Computed values

HSE06 gives FeVO3 (R3c) an E_g (HSE06) of 2.28 eV.
r2SCAN+rVV10 predicts that K4CrSe2Cl3 (P63/mmc, No. 194) (remark: the magnetic order is undecided) has a highest magnetic moment on any atom of 3.11 μ_B, a saturation magnetization of 0.13 T and an E(lowest non-FM order) − E(FM) of 0.0 meV per magnetic atom.